| compound | system | functional | result |
|---|---|---|---|
| (B, Lu) co-doped layered hexagonal AlN with 16.7% B and 16.7% Lu on the cation sites, layers held flat | cell and ions relaxed to zero stress, single Al₃₂B₈Lu₈N₄₈ SQS cell | r²SCAN+rVV10 | ECN of Al 3.8; mean bond length around Al 1.901 angstrom; ECN of B 2.7; mean bond length around B 1.470 angstrom; ECN of Lu 4.5; mean bond length around Lu 2.188 angstrom |
| (In, Y) co-doped layered hexagonal AlN with 12.5% In and 12.5% Y on the cation sites, layers held flat | cell and ions relaxed to zero stress, single Al₃₆In₆Y₆N₄₈ SQS cell | r²SCAN+rVV10 | ECN of Al 4.2; mean bond length around Al 1.959 angstrom; ECN of Y 4.7; mean bond length around Y 2.228 angstrom; ECN of In 4.8; mean bond length around In 2.170 angstrom |
| rock salt AlN with Ga on 16.7% of the cation sites and Gd on 16.7% of the cation sites | stress-free, one quasi-random Al32Ga8Gd8N48 cell | r²SCAN+rVV10 | ECN of Al 5.4; mean bond length around Al 2.048 angstrom; ECN of Gd 5.9; mean bond length around Gd 2.318 angstrom; ECN of Ga 4.8; mean bond length around Ga 2.074 angstrom |